Compound	System	Functional	Remark	Result
In-Ga-O in the amorphous phase (In:Ga at. ratio 2:1)	O atom (of a hydroxyl; neighbours In at 2.03 Å (which has 4 O), In at 2.17 Å (6 O); H at 0.969 Å; 0.97 Å from the defect) at interstitial H (charge +1; as a hydroxyl; nearest metals In at 2.4 Å, In at 2.4 Å, In at 3.0 Å, Ga at 3.1 Å and Ga at 3.1 Å)	r²SCAN	not checked against measurements; a learned potential made the glass; without the cell's charged background, about 0.2 eV higher per unit of positive charge; with the core hole its sign may differ	initial-state contribution to the O 1s binding energy shift from the average over O atoms in the defect-free film 0.20 eV; change in the atom's initial-state O 1s binding energy on introducing the defect 0.05 eV
initially bare ZrN(100) after substitution of 4.8 N per nm², each by 2 O	reaction N(surface) + O2(g) → 2 O(surface) + 1/2 N2(g), cell area 0.84 nm²	r²SCAN+rVV10	not checked against measurements; a rebuilt layer, which a real surface needn't reach	ΔEr averaged over coverage from 0 to this value -6.48 eV
Ga-Zn-O in the amorphous phase (Ga:Zn at. ratio 2:1)	O atom (bonded to 3 Ga; 3.81 Å from the defect) at an O vacancy (charge +2; the missing O was bonded to 2 Ga and 1 Zn; nearest metals Zn at 2.2 Å, Ga at 2.9 Å, Ga at 3.4 Å, Ga at 3.4 Å and Zn at 3.4 Å)	r²SCAN	such values missed their lab check; a learned potential made the glass; includes a lasting rearrangement of the glass	C_Q(¹⁷O) 4.91 MHz; electric field gradient asymmetry parameter 0.61
AlH(CH3)2 on CH3-covered, Al-terminated Al3Ti(110) (CH3 coverage 8.6 nm⁻²)	A = 1.4 nm²	rev-vdW-DF2	an adsorbed state may be short-lived; the layer has a lower arrangement that the search missed; the layer is metastable	adsorbate net charge from Bader charge analysis 0.00 e; ΔΦ_ads 0.28 eV; wavenumber of the stiffest harmonic adsorbate mode 3002 cm⁻¹
protolytic ligand substitution of MoF5(g) with HN(CH3)2(g) that produces Mo(N(CH3)2)F4(g) and releases HF(g)	-	ωB97M-V//ωB97X-D3(BJ)	-	Eckart tunnelling factor κ at 100 °C for the highest TS 1; Eckart tunnelling factor κ at 200 °C for the highest TS 1; Eckart tunnelling factor κ at 300 °C for the highest TS 1; Eckart tunnelling factor κ at 400 °C for the highest TS 1
gaseous Ti(CH2Ph)Cl3⁺	doublet, cation of: (benzyl)trichlorotitanium	ωB97X-D3(BJ)	-	Hirshfeld charge of the titanium atom 0.48 e; Hirshfeld charge on the benzyl ligand 0.66 e; Hirshfeld charge q(Cl) per atom -0.05 e; Hirshfeld spin population on the Ti atom 0.19; Hirshfeld spin population on the benzyl ligand 0.80; unpaired spin population on each chlorine from Hirshfeld analysis 0.01
WCl5* → WCl4* + Cl* on tetragonal WSi2(112), Si-terminated, 4.8 CH3 nm⁻² precoverage	A = 1.24 nm²	harmonic transition-state theory on RPBE//rev-vdW-DF2	an adsorbed state may be short-lived; the surface itself rearranges; the layer rearranges into a higher form than its reference, and a lower one may exist; getting through the layer probably has a higher barrier; may be too fast, as any rise to the separated fragments isn't counted; the reactant is unbound in this method, so this means little	log10 of the forward rate coefficient in s⁻¹ at 200 °C -12.9; log10 of the forward rate coefficient in s⁻¹ at 300 °C -8.6; log10 of the forward rate coefficient in s⁻¹ at 400 °C -5.5
bare Cu(111)	Sn atom (in C6H18N3Sn; bonded to 3 N, and to 3 Cu of the surface) of reacted Sn(NMe2)4 (split into C6H18N3Sn (on Cu) and C2H6N (on Cu)), coverage 0.67 per nm²	RPBE ΔSCF on r²SCAN+rVV10 geometries	not checked against measurements; other products may be lower	core-level Sn 3d5/2 binding-energy shift (relative to Sn bonded to 4 N in gaseous Sn(NMe2)4, after adding the adsorbate-free surface's work function) -1.33 eV
In-Ga-O in the amorphous phase (In:Ga at. ratio 1:5)	Ga atom (bonded to 5 O; to 4 O without the defect; 3.57 Å from the defect) at an O vacancy with two H 3.9 and 4.1 Å away (charge 0; as two H on metals; the missing O was bonded to 3 Ga; the metals nearest to the vacant site are Ga at 2.1 Å, Ga at 2.1 Å, Ga at 2.8 Å, Ga at 2.9 Å and Ga at 2.9 Å)	r²SCAN	such values missed their lab check; a learned potential made the glass; includes a lasting rearrangement of the glass	⁷¹Ga quadrupole coupling C_Q (eQV_zz/h) -21.8 MHz; electric field gradient asymmetry parameter 0.08
interstitial F in the subsurface of Si-terminated tetragonal MoSi2(112)	F adlayer at 9.7 at./nm² (8 at./cell), most weakly held atom buried at its energetically preferred site 2.15–4.3 Å down, rest of the layer still on the surface	RPBE on rescaled rev-vdW-DF2 geometries	the same calculation in rev-vdW-DF2 missed its lab check on pure metals; a whole plane shifted sideways, so it may depend on the slab's size	energy relative to the F adatom 6.21 eV
reaction Al(CH3CH(CH2)CH3)2(hfac)* → Al(CH3CH(CH2)CH3)(hfac)* + CH3CH(CH2)CH3* on Al/Cu-terminated η2-CuAl(001) (axes b < c < a)	hfac: hexafluoroacetylacetonate	r²SCAN+rVV10//rev-vdW-DF2	the same calculation in rev-vdW-DF2 missed its lab check; an earlier saddle may be higher	transition-state energy relative to the adsorbed reactant 0.16 eV; apparent activation energy relative to the gas-phase reactant -3.12 eV
gaseous TeHPh	name: hydrido(phenyl)tellurium	G0W0@ωB97X-D3(BJ)//ωB97X-D3(BJ)	not checked against measurements	electron binding energy of occupied level 14, numbered downward from the highest with degenerate levels taken together 20.3 eV; electron binding energy of occupied level 15, numbered downward from the highest with degenerate levels taken together 23.7 eV; electron binding energy of occupied level 16, numbered downward from the highest with degenerate levels taken together 26.5 eV